Simulation summary

AgPtAuO4 (P2/m) by HSE06 → calculated lowest direct bandgap 0.88 eV